Density, by material and method

B-Nb2O5. Calculations give 5.24 g/cm³ with HSE06 hybrid DFT, 5.2 g/cm³ with rev-vdW-DF2, 5.254 g/cm³ with DFT (PBEsol), 5.22 g/cm³ with r2SCAN meta-GGA and 5.067 g/cm³ with DFT (PBE). Experiment gives 5.29 g/cm³ (B, X-ray).

perovskite KCoF3 (Pm-3m). Calculations give 3.737 g/cm³ with DFT (PBE), 3.83 g/cm³ with r²SCAN+U, 3.92 g/cm³ with DFT (PBEsol) and 3.87 g/cm³ with r2SCAN meta-GGA. In the lab it is 3.82 g/cm³ (perovskite) and 3.821 g/cm³ (cubic perovskite, 298 K, X-ray density).

Cs2TiCl6 (Fm-3m). Calculations give 3.34 g/cm³ with r²SCAN+rVV10, 3.317 g/cm³ with DFT (PBEsol), 3.174 g/cm³ with r2SCAN meta-GGA, 2.94 g/cm³ with DFT (PBE) and 3.34 g/cm³ with r²SCAN+U+rVV10. Measurements give 3.28 g/cm³ (298 K).

ZrTe5 (Cmcm). Calculations give 5.41 g/cm³ with DFT (PBE), 5.87 g/cm³ with r²SCAN+D4, 6.07 g/cm³ with vdW-DF3-opt2, 6.03 g/cm³ with optB86b-vdW and 5.64 g/cm³ with r2SCAN meta-GGA. Experiment gives 6.102 g/cm³ (X-ray lattice constants).

franklinite (ZnFe2O4). Calculations give 5.46 g/cm³ with HSEsol, 5.23 g/cm³ with DFT (PBE), 5.32 g/cm³ with HSE06 hybrid DFT, 5.36 g/cm³ with r2SCAN meta-GGA and 5.4 g/cm³ with r²SCAN+rVV10. In the lab it is 5.32 g/cm³ (franklinite, spinel, specific gravity of mineral), 5.33 g/cm³ (spinel, X-ray density), 5.21 g/cm³ (franklinite) and 5.34 g/cm³.

tetragonal U3Si. Calculations give 16.02 g/cm³ with DFT (PBE), 16.77 g/cm³ with DFT (PBEsol) and 16.28 g/cm³ with r2SCAN meta-GGA. Experiment gives 15.58 g/cm³ (body-centered tetragonal, X-ray diffraction) and 15.57 g/cm³ (ε, tetragonal, 298 K).

Ag6Mo10O33 (P-1). Calculations give 5.57 g/cm³ with r²SCAN+rVV10 and 5.44 g/cm³ with r2SCAN meta-GGA. Measurements give 5.26 g/cm³ (single crystal, X-ray density).

taaffeite (Mg3BeAl8O16). Calculations give 3.59 g/cm³ with r2SCAN meta-GGA. In the lab it is 3.61 g/cm³ (taaffeite, mean specific gravity of gem material), 3.613 g/cm³ (taaffeite, single crystal, natural gemstone 1) and 3.62 g/cm³ (taaffeite, single crystal).

marcasite-type CoSe2. Calculations give 6.949 g/cm³ with DFT (PBE), 7.3 g/cm³ with DFT (PBEsol), 6.99 g/cm³ with r²SCAN+rVV10 and 6.9 g/cm³ with r2SCAN meta-GGA. Measurements give 7.23 g/cm³ (marcasite, from X-ray cell) and 7.22 g/cm³ (hastite, calculated from X-ray cell).

vulcanite CuTe (Pmmn). Calculations give 7.081 g/cm³ with r²SCAN+D3(BJ), 6.57 g/cm³ with r2SCAN meta-GGA, 6.95 g/cm³ with r²SCAN+D4, 7.03 g/cm³ with optB86b-vdW and 6.5 g/cm³ with HSE06 hybrid DFT. In the lab it is 7.1 g/cm³ (vulcanite, calculated from X-ray cell) and 7.09 g/cm³ (orthorhombic, 298 K).

zircon-type ScVO4 (I41/amd). Calculations give 3.8 g/cm³ with r²SCANh, 3.78 g/cm³ with r2SCAN meta-GGA, 3.774 g/cm³ with HSE06 hybrid DFT, 3.815 g/cm³ with DFT (PBEsol) and 3.69 g/cm³ with DFT (PBE). Measurements give 3600 kg/m³, or 3.6 g/cm³.

Nd2WO6 (C2/c). Calculations give 7.49 g/cm³ with r²SCAN+U. In the lab it is 7.55 g/cm³ (monoclinic, scheelite-related, single crystal, X-ray density, X-ray diffraction).